Q: What does rVV10 give for monoclinic As2SeSBr2 (space group Pm, No. 6)?
A: The mixing enthalpy with respect to P21/m AsSBr and P21/m AsSeBr is 2.021 meV atom⁻¹.